Calculated properties

Formula & Symmetry & System & Theory & Remark & Result \\
\hline
Ta2Cl & C2/m & - & PBEsol & - & lowest optical-branch frequency at the BZ center (negative for an imaginary mode) -104.2 cm^-1 \\
low cristobalite (SiO$_{2}$) & - & uniaxial [001] strain of +1% & SevenNet-l3i5 (machine-learned potential) & - & lowest optical-branch frequency at the BZ center (negative for an imaginary mode) 15.47 cm^-1 \\
Al$_{2}$V$_{3}$Ti$_{3}$C$_{4}$ & No. 156 & - & SevenNet-l3i5 (machine-learned potential) & - & lowest optical-branch frequency at the BZ center (negative for an imaginary mode) 53.55 cm^-1 \\
K2TaNbO6 & P4/mmm & at 8 GPa & PBEsol & - & lowest optical-branch frequency at the BZ center (negative for an imaginary mode) -101.8 cm^-1; relative permittivity ε$_{r}$ (electronic contribution, averaged over directions) 5.884 \\
rock-salt AlN & - & uniaxial [111] strain of +2% & SevenNet-l3i5 (machine-learned potential) & - & lowest optical-branch frequency at the BZ center (negative for an imaginary mode) 360.1 cm^-1 \\
NiW & No. 123 & - & r2SCAN & - & lowest optical-branch frequency at the BZ center (negative for an imaginary mode) 173.0 cm^-1 \\
In$_{7}$Sb$_{5}$As$_{2}$ & No. 160 & - & PET-OMAD-S (machine-learned potential) & - & lowest optical-branch frequency at the BZ center (negative for an imaginary mode) 20.52 cm^-1 \\
HfTiSiGe & Pmm2 & - & MACE-MPA-0 (machine-learned potential) & doubtful & lowest optical-branch frequency at the BZ center (negative for an imaginary mode) 45.60 cm^-1 \\
RuTi$_{2}$La$_{3}$O$_{9}$ & No. 123 & - & MACE-MPA-0 (machine-learned potential) & - & lowest optical-branch frequency at the BZ center (negative for an imaginary mode) -138.4 cm^-1 \\
WSTe & No. 156 & - & optB88-vdW & - & lowest optical-branch frequency at the BZ center (negative for an imaginary mode) 104.6 cm^-1 \\
α-MgCl$_{2}$ & - & biaxial ε$_{∥}$ = +3%, (0001) plane & PBE+D3(BJ) & - & lowest optical-branch frequency at the BZ center (negative for an imaginary mode) 152.7 cm^-1; relative permittivity ε$_{r}$ (electronic contribution, averaged over directions) 2.833 \\
PdRuGe$_{2}$ & No. 26 & - & PET-OMAD-S (machine-learned potential) & - & lowest optical-branch frequency at the BZ center (negative for an imaginary mode) 92.44 cm^-1 \\
InY$_{5}$N$_{6}$ & No. 12 & - & PET-OMat-S (machine-learned potential) & - & lowest optical-branch frequency at the BZ center (negative for an imaginary mode) 85.10 cm^-1 \\
Ba$_{2}$O$_{3}$ & No. 109 & - & PBE & - & lowest optical-branch frequency at the BZ center (negative for an imaginary mode) 43.53 cm^-1; relative permittivity ε$_{r}$ (electronic contribution, averaged over directions) 3.999; mean long-wavelength refractive index 2.000; optical anisotropy Δn (n$_{e}$ − n$_{o}$) -0.010 \\
ordered Sn$_{2.5}$Ge$_{0.5}$C$_{2}$ & No. 44 & - & PET-OMat-S (machine-learned potential) & - & lowest optical-branch frequency at the BZ center (negative for an imaginary mode) 64.95 cm^-1 \\
PtSnS$_{4}$ & No. 156 & - & PBE+D3(BJ) & - & lowest optical-branch frequency at the BZ center (negative for an imaginary mode) 29.71 cm^-1; relative permittivity ε$_{r}$ (electronic contribution, averaged over directions) 10.84; mean long-wavelength refractive index 3.292 \\